Calculated properties

At the r²SCAN+rVV10 level, wz-GaN:Zn,Ta with 33.3% Zn and 16.7% Ta as percentages of all cation sites (0 GPa, Ga24Zn16Ta8N48 quasirandom supercell, single configuration) (remark: not checked against measurements) shows a basal-plane static dielectric constant at fixed strain of 11.45 and a static relative permittivity ε_r along c at constant strain of 14.11. According to DFT (r2SCAN), wz-AlN:Ca,Zr with 8.33% Ca and 8.33% Zr as percentages of all cation sites ((0001) thin film under 0% biaxial strain, one quasirandom Al40Ca4Zr4N48 supercell) (remark: not checked against measurements) has a basal-plane static dielectric constant at fixed strain of 9.03 and a static relative permittivity ε_r along c at constant strain of 11.33. According to DFT (PBEsol), wz-Ga0.75Sc0.25N with a cation-site Lu concentration of 16.7% (0 GPa, Ga28Sc12Lu8N48 quasirandom supercell, single configuration) (remark: not checked against measurements) has a basal-plane static dielectric constant at fixed strain of 11.45 and a static relative permittivity ε_r along c at constant strain of 15.40. At the DFT (PBEsol) level, wurtzite Al0.67Sc0.33N with oxygen substituted on 6.25% of anion sites and a compensating cation-vacancy concentration of 2.08% of cation sites (0 GPa, Al31Sc16N45O3 quasirandom supercell, single configuration) shows a basal-plane static dielectric constant at fixed strain of 9.78 and a static relative permittivity ε_r along c at constant strain of 13.59. At the r²SCAN+rVV10 level, wz-ZnO:Li,Sc with 25% Li and 25% Sc as percentages of all cation sites (0 GPa, Zn24Li12Sc12O48 quasirandom supercell, single configuration) (remark: not checked against measurements) shows a basal-plane static dielectric constant at fixed strain of 8.83 and a static relative permittivity ε_r along c at constant strain of 18.64. According to DFT (r2SCAN), wz-AlN:Zn,Ti with 16.7% Zn and 16.7% Ti as percentages of all cation sites ((0001) thin film under +2% biaxial strain, one quasirandom Al32Zn8Ti8N48 supercell) (remark: not checked against measurements) has a basal-plane static dielectric constant at fixed strain of 10.40 and a static relative permittivity ε_r along c at constant strain of 13.42. At the DFT (PBEsol) level, wz-ZnS with a cation-site Cd concentration of 25% (0 GPa, Zn36Cd12S48 quasirandom supercell, single configuration) (remark: not checked against measurements) shows a basal-plane static dielectric constant at fixed strain of 8.97, a static relative permittivity ε_r along c at constant strain of 9.53, an ε_∞,⊥ of 6.07 and an ion-clamped dielectric constant parallel to c of 6.19. According to hybrid DFT (HSE06), wz-AlN:Ca,Hf with 4.17% Ca and 4.17% Hf as percentages of all cation sites (0 GPa, Al44Ca2Hf2N48 quasirandom supercell, single configuration) has a basal-plane static dielectric constant at fixed strain of 8.13 and a static relative permittivity ε_r along c at constant strain of 10.11. At the DFT-LDA level, wurtzite AlN with Ga on 8.33% of the cation sites and Y on 8.33% of the cation sites (stress-free, one quasi-random Al40Ga4Y4N48 cell) shows a basal-plane static dielectric constant at fixed strain of 8.97 and a static relative permittivity ε_r along c at constant strain of 10.57. At the DFT-LDA level, wurtzite Al0.75Sc0.25N with O on 6.25% of the anion sites and compensating vacancies on 2.08% of the cation sites ((0001) film at -1% biaxial strain, one quasi-random Al35Sc12N45O3 cell) (remark: not checked against measurements) shows a basal-plane static dielectric constant at fixed strain of 9.09 and a static relative permittivity ε_r along c at constant strain of 11.65. At the DFT-LDA level, wz-GaN with a cation-site Y concentration of 33.3% ((0001) thin film under 0% biaxial strain, one quasirandom Ga32Y16N48 supercell) (remark: not checked against measurements) shows a basal-plane static dielectric constant at fixed strain of 11.85 and a static relative permittivity ε_r along c at constant strain of 15.36. At the DFT (r2SCAN) level, wurtzite AlN with Zn on 16.7% of the cation sites and Hf on 16.7% of the cation sites ((0001) film at 0% biaxial strain, one quasi-random Al32Zn8Hf8N48 cell) (remark: not checked against measurements) shows a basal-plane static dielectric constant at fixed strain of 9.51 and a static relative permittivity ε_r along c at constant strain of 12.98.